First-principles data

Within ωB97M-V/C-PCM//B3LYP-D4, aqueous-phase scission of the germanium–silicon bond in Ge(SiH3)F2-SiH3 (a molecular model for SiGe) by the HF2⁻ ion (3 further explicit waters, etchant at 1 mol/L, associative path) (remark: this method missed its lab check; the change with temperature is unreliable; B3LYP-D4 and ωB97M-V disagree, so the saddle may be misplaced; ωB97M-V's barriers for Ge and SiGe are far above those from measured etch rates) is found to have a log10 of the Eyring rate per bond in s⁻¹ (80 °C, 1 mol/L of etchant) of -10.8.